[DFT (PBEsol)] Au at the Σ11 (113)[1-10] symmetric tilt grain boundary of fcc Cu, solute concentration at the boundary of 1 atom/0.85 nm² (remark: the same calculation in r2SCAN missed its lab check): segregation energy at the preferred site with respect to the substitutional position in bulk Cu (negative = exothermic) = -0.26 eV